Simulation summary

When MgZn5S6 in Cm is calculated with GLLB-SC, the calculated direct band gap is 3.768 eV. We ran HSE06@PBE on HfZrO₄ in Cmmm, orthorhombic and found that its calculated direct band gap is 5.545 eV. We ran r2SCAN on Na5LiF6 in P-3m1 and found that its calculated direct band gap is 7.055 eV. When LiNO₂ in Imm2, orthorhombic is calculated with PBEsol, the calculated direct band gap is 2.188 eV. We ran r2SCAN on SnSiO₄ in Cc, monoclinic (under uniaxial strain of -1.2% in the [010] direction) and found that its calculated direct band gap is 3.889 eV. When WMoSSe₃ in P3m1, trigonal (+1% isotropic strain within the (0001) plane) is calculated with PBE0@PBE, the calculated direct band gap is 2.633 eV. We ran HSE06@PBE on H₂Sb₂HfO₆ in P3̄m1, trigonal (pressurized to 3 GPa) and found that its calculated direct band gap is 4.947 eV. We ran PBE0 on Lu₄Ti₃O₁₂ in R3̄, rhombohedral ((0001) biaxial strain, ε∥ = -3%, ε⊥ = 0) and found that its calculated direct band gap is 5.539 eV. When InAl₂N₃ in P3m1, trigonal ((0001) biaxial strain, ε∥ = -4.5%, ε⊥ = 0) is calculated with PBE0@PBE, the calculated direct band gap is 2.951 eV. We ran r2SCAN0 on LuTaO4 in Cmmm and found that its calculated direct band gap is 5.361 eV. We ran PBE0@PBE on Cs₂SiF₆ in Fm3̄m, cubic (lattice parameters set to Cs₂GeF₆ values) and found that its calculated direct band gap is 10.04 eV. We ran HSE06@PBE on Ge4SSe3 in Pm (+1% uniaxial strain along [001]) (remark: doubtful: the step to a band edge, which was taken from another method's bands, may not hold here) and found that its calculated direct band gap is 1.508 eV.